With DFT-PBEsol, we obtain for LiMg2In2 (Cmcm) a volumetric mass density of 4.46 g/cm^3 and a N(EF) of 0.30 per eV per atom.

With a calculation of effective masses (r²SCAN on HSE06's structure, without spin-orbit coupling), we obtain for SrGa2O4 (Fd-3m) a direction-averaged hole mass of 3.80 m_e, a m*_DOS,e of 0.30 m_e, a smallest principal value of the conduction-band effective mass tensor of 0.31 m_e, an electron effective mass in the heaviest direction of 0.31 m_e, an energy of the next band above the CBM at the same k-point, relative to the CBM of 3.55 eV and a hole density-of-states effective mass of 10.57 m_e.